Calculated properties

the gas-phase dissociative electron attachment e⁻ + Fe(CO)4(NMe3) → Fe(CO)3(NMe3)⁻ + CO | ωB97M-V//ωB97X-D3(BJ) (remark: not checked against measurements; the double hybrid and the other functionals disagree; spin-contaminated) | thermochemical threshold energy at 0 K: 0.42 eV
the reaction CH3C(CH2)CH2* → tmm* + H* on Hf/N-terminated HfN(100), tmm: trimethylenemethane | r2SCAN+rVV10//rev-vdW-DF2 (remark: the same calculation in rev-vdW-DF2 missed its lab check) | activation barrier from the adsorbed reactant: 1.25 eV
formation of PH3 and AlF(OH)2(H2O) from HF and Al(OH)2(PH2)(H2O) in aqueous solution, in pure water, 1 M undissociated molecules, continuum solvation only | DLPNO-CCSD(T)/CBS//B3LYP-D4 plus ωB97M-V/SMD solvation (remark: checked against only a few measurements; the continuum hydrates HF too weakly) | Gibbs energy of reaction at 25 °C: -150.6 kJ/mol
Ge(100)-(2×1), with one H on each dimer atom, after replacing 1.6 H per nm² by Cl, 1.28 nm² cell | r2SCAN+rVV10 | mean Bader charge before the modification (surface Ge bonded to 1 Cl of the added atoms): 0.31 e | mean Bader charge after the modification (surface Ge bonded to 1 Cl of the added atoms): 0.46 e | mean length of the intact back bonds to Ge before the modification (surface Ge bonded to 1 Cl of the added atoms): 2.463 Å | mean length of the intact back bonds to Ge after the modification (surface Ge bonded to 1 Cl of the added atoms): 2.469 Å
pristine NiAl(110), W atom (bonded to 6 Cl, and to 2 Ni and 2 Al of the surface) of intact adsorbed WCl6, adsorbate coverage of 1.08 per nm² | RPBE ΔSCF on r2SCAN+rVV10 geometries (remark: not checked against measurements; partly dissociated, with a bond stretched by over 18%; may be in another magnetic state; at best metastable, as a reacted form is lower; less sure for a transition metal in a compound) | core-level W 4f7/2 binding-energy shift (relative to W bonded to 6 Cl in gaseous WCl6, after adding the adsorbate-free surface's work function): -5.47 eV
amorphous Ga-Zn-O with Ga:Zn = 1:1, O atom (neighbours Ga at 1.91 Å (which has 4 O), Ga at 1.92 Å (4 O), Ga at 1.98 Å (4 O); 2.19 Å from the defect) at an O vacancy (charge +2; the missing O was bonded to 3 Ga; nearest metals Ga at 1.8 Å, Ga at 1.8 Å, Ga at 2.3 Å, Zn at 3.3 Å and Zn at 3.4 Å) | LAK ΔSCF on r2SCAN geometries (remark: not checked against measurements; a learned potential made the glass; includes a lasting rearrangement of the glass; without the cell's charged background, about 0.2 eV higher per unit of positive charge) | core-level O 1s binding-energy shift (relative to its element's mean in the defect-free film): 1.16 eV
orthorhombic (Pca2_1) Hf0.5Zr0.5O2(001) ferroelectric capacitor with N-terminated TiN(111) electrodes at zero bias, 8 cation planes thick, ordered alloy, rock-salt TiN strained to fit the film, abrupt single-domain model, polarization counted from cubic fluorite, with 1 O added for each outermost cation at its top interface, polarized toward the top interface | r2SCAN+rVV10 (remark: the same calculation in HSE06 missed its lab check; an electrode reconstructed) | electron barrier (interface that the polarization points away from): 2.12 eV | electron barrier (interface that the polarization points toward): 2.26 eV | hole barrier (interface that the polarization points away from): 2.48 eV | hole barrier (interface that the polarization points toward): 2.35 eV
low-density non-crystalline InGaZnO4 (mass density 5.53 g/cm³), O atom (neighbours In at 2.09 Å (which has 5 O), In at 2.14 Å (4 O), In at 2.21 Å (5 O), In at 2.21 Å (6 O)), quenched structure 7, no defects, broadening of 1 eV, energy axis shifted so the ZnO peak matches experiment | r2SCAN with a full core hole (remark: such values missed their lab check; a learned potential made the glass) | onset of the O K-edge absorption (where the cross-section reaches 0.25 Mb): 531.91 eV | centroid of the O K-edge absorption (over 528 to 548 eV): 538.28 eV | peak energy of the O K-edge absorption (1st of 3 peaks): 533.9 eV | peak energy of the O K-edge absorption (2nd of 3 peaks): 537.5 eV | peak energy of the O K-edge absorption (3rd of 3 peaks): 540.6 eV
a-Ga2O3, 13 O atoms (those within 4 Å of the defect) at an O vacancy (charge +2; the missing O was bonded to 3 Ga; nearest metals Ga at 1.7 Å, Ga at 2.0 Å, Ga at 2.8 Å, Ga at 3.3 Å and Ga at 3.3 Å) | r²SCAN (remark: not checked against measurements; a learned potential made the glass; includes a lasting rearrangement of the glass; without the cell's charged background, about 0.2 eV higher per unit of positive charge) | mean initial-state O 1s binding-energy shift (relative to the same atoms without the defect): 0.18 eV
abstraction SiH(CH3)3(g) + CF3(g) → SiH(CH2)(CH3)2(g) + CHF3(g) | CCSD(T)//ωB97X-D3(BJ) | reaction enthalpy at 298 K: -24.5 kJ/mol
aminated monoclinic HfO2(001), with 3.8 bridging NH2 and 3.8 bridging OH per nm², surface Hf atom (bonded to 5 O and N, and to O of the adsorbate; 1.3 Å below the adsorbate-free surface's top heavy atom) beside reacted W(CO)6 (turned into C6H2NO6W (with NH2 from the slab, on Hf)), coverage 0.95 per nm² | r2SCAN+rVV10 (remark: the surface is metastable, as it has a lower form; other products may be lower) | shortest bond length Hf-O: 1.99 Å | longest bond length Hf-O: 2.24 Å | bond length Hf-N: 2.20 Å | bond length Hf-O (to the adsorbate): 2.57 Å
aqueous cleavage of the Si-C bond of SiF3-CH=CH2 (a cluster model of a low-k film, as made or after a plasma) by water, pure water, 3 explicit water molecules added, via the associative pathway | DLPNO-CCSD(T)/CBS//B3LYP-D4 plus ωB97M-V/SMD solvation (remark: this method missed its lab check) | Gibbs energy of the reactant complex relative to the separated reactants (25 °C): 31.9 kJ/mol | Gibbs energy of the first transition state relative to the separated reactants (Si-O forms, 25 °C): 36.8 kJ/mol | Gibbs energy of the first intermediate relative to the separated reactants (adduct, 25 °C): 28.3 kJ/mol | Gibbs energy of the second transition state relative to the separated reactants (H transfer, 25 °C): 31.8 kJ/mol | Gibbs energy of the second intermediate relative to the separated reactants (adduct, 25 °C): 33.1 kJ/mol | Gibbs energy of the third transition state relative to the separated reactants (Si-O forms, Si-C breaks and 2 H transfers, 25 °C): 134.1 kJ/mol
bixbyite O3Sc2, Se atom occupying an O lattice site | r²SCAN | Bader charge of the Se atom (defect charge +6): 1.95 e | Bader charge of the Se atom (defect charge +4): 0.90 e | Bader charge of the Se atom (defect charge +2): -0.21 e | Bader charge of the Se atom (defect charge 0): -1.13 e | Bader charge of the Se atom (defect charge -2): -1.15 e
Cu [Fm-3m], ordered substitutional alloy with Li occupying 1/16 of the Cu sites, neutral Im-3m Cu15Li cell, [110] uniaxial tensile loading, all other stresses relaxed to zero | r²SCAN | transverse strain (perpendicular to the load and to [001], at 8.8% tensile strain): 2.3 % | transverse strain (perpendicular to the load and to [001], at 10% tensile strain): 2.9 %
AlN, O–S defect pair (O_N–S_N), charge +1, spin 1/2, about C1 symmetry, nucleus: S with 4 Al at 2.21 to 2.28 Å, part of the defect, 2.28 Å from the atom with the most spin | PBEsol on HSE06 geometries (remark: this charge is never the stable one; the isotropic part lacks core polarization) | isotropic ³³S hyperfine coupling a: 0.04 MHz | axial ³³S hyperfine coupling b (A∥ = a + 2b): 0.05 MHz
GaN, Si–N defect pair (Si_Ga–N_i), charge +1, spin 1/2, about Cs symmetry, nucleus: Ga with 4 N at 1.96 Å, 2.9 Å from the atom with the most spin | PBEsol on HSE06 geometries (remark: the sign means little, as η is near 1) | quadrupole coupling eQVzz/h of ⁶⁹Ga: 3.80 MHz
HCOOH(ads) → CHOH(ads) + O(ads) on Ir(111) at a Cl precoverage of 7.8 nm⁻², A = 1.03 nm² | harmonic transition-state theory on optB88-vdW//rev-vdW-DF2 (remark: the same calculation in rev-vdW-DF2 missed its lab check on clean surfaces' barriers; the layer rearranges into a higher form than its reference, and a lower one may exist; the search may have missed a lower arrangement of the layer) | log10 of the forward rate constant in s⁻¹ (200 °C): -6.3 | log10 of the forward rate constant in s⁻¹ (300 °C): -3.5 | log10 of the forward rate constant in s⁻¹ (400 °C): -1.5 | log10 of the backward rate constant in s⁻¹ (300 °C, per site at unit coverages): 6.2 | log10 of the reaction probability per collision from the gas (300 °C, if the layer doesn't block it): -16.2
(111)-oriented CaF2 surface, reaction CaI2* → Ca vacancy + CaI2(g) at a top Ca atom (originally bonded to 7 F), cell area 1.52 nm² | r2SCAN+rVV10 (remark: not checked against measurements; a state may be metastable) | desorption energy of the etch product: 6.14 eV
bixbyite-phase Y2O3 (111) surface after fluorination (3.1 × 10¹⁴ bridging F atoms/cm²), surface O atom (bonded to H and 3 Y; 0.5 Å below the adsorbate-free surface's top heavy atom) beside reacted acetic acid (split into C2H3O2 (on Y) and H (on O)), adsorbate coverage of 0.52 per nm² | PBEsol ΔSCF on r2SCAN+rVV10 geometries (remark: its lab check passed, but had no case like this; other products may be lower) | core-level O 1s binding energy (from the vacuum level of the adsorbate-free surface, calibrated to one measured line): 536.70 eV | core-level O 1s binding-energy shift (relative to the substrate's own line): 2.48 eV
MoS2 [P6_3/mmc], 2H, (10-10)[-12-10] shear, all other stress components relaxed | r2SCAN+rVV10 | strain normal to the plane (at 1.4% shear strain): 0.0 % | strain normal to the plane (at 3.5% shear strain): 0.1 % | strain normal to the plane (at 7% shear strain): 0.5 % | strain normal to the plane (at 10.5% shear strain): 1.2 % | strain normal to the plane (at 14% shear strain): 2.0 %
reaction of BBrF2 with HF to form BF3 and HBr in the gas phase | r2SCAN-D4//ωB97X-D3(BJ) | reaction enthalpy at 298 K: -79.5 kJ/mol
Al(N(CH3)2)3 adsorbed on Al-terminated RuAl(100) precovered with 14.9 Al per nm², A = 1.61 nm² | RPBE//rev-vdW-DF2 (remark: the same calculation in rev-vdW-DF2 missed its lab check on clean surfaces; the surface itself rearranges; the layer is metastable) | adsorption energy (negative if bound): -0.78 eV | change in adsorption energy from the clean surface (positive if weaker): 0.37 eV
aqueous Hf-O scission with the HF/H3O⁺ pair as the etchant (HfF3-OHf(OH)3 cluster for HfO2), microsolvated by 3 additional waters, etchant at 1 mol L⁻¹ with its components already associated, alternative to the lowest-energy path found, new group first adds to the metal | PBE0-D3(BJ)/SMD//B3LYP-D4 (remark: this method missed its lab check; a structure keeps a stray imaginary mode; the metal has fewer neighbors than in many solids, so may react far more easily than its film; the metal may hold too few waters; ωB97M-V's barriers on metals are below measured ones; forms with a further bridge, which can be much lower, were left out) | Gibbs energy barrier at 25 °C (largest rise from the reactants or any minimum reached first): 55.5 kJ/mol
dicobalt hexacarbonyl tert-butylacetylene adsorbed on Si0.5Ge0.5(100), with OH on each dimer's Si and H on its Ge, on alternate sides of the row, coverage 0.41 per nm², intact | RPBE-D3//r2SCAN+rVV10 (remark: not checked against measurements; one random arrangement of the alloy) | adsorption energy (negative if bound): -0.76 eV